| compound | space group | functional | ε_∞ (r2SCAN) |
|---|---|---|---|
| PbCsBr3 | C2/m | r2SCAN | 3.43 |
| AlLuLa2O6 | R-3 | r2SCAN | 4.45 |
| BaBPO5 | P3121 | r2SCAN | 2.76 |
| BiKClF6 | Cm | r2SCAN | 1.98 |
| Er2Cs3Sb3 | Cmcm | r2SCAN | 6.43 |
| WKOF5 | I4mm | r2SCAN | 1.79 |
| AlNa3F6 | Fm-3m | r2SCAN | 1.82 |
| CdTl2F4 | I4/mmm | r2SCAN | 3.14 |
| In2ZnTe4 | I-4 | r2SCAN | 8.74 |
| K3SbS4 | I-43m | r2SCAN | 3.70 |
| Sc2Sr3O5Se | P4/mmm | r2SCAN | 4.36 |
| ScTl3F6 | Fm-3m | r2SCAN | 3.10 |
| TaGaPbO6 | P312 | r2SCAN | 5.67 |
| CdLi2SiS4 | Pmn21 | r2SCAN | 4.38 |
| SiHCl3 | Pnma | r2SCAN | 2.50 |
| FrBHBr3 | Pnma | r2SCAN | 2.91 |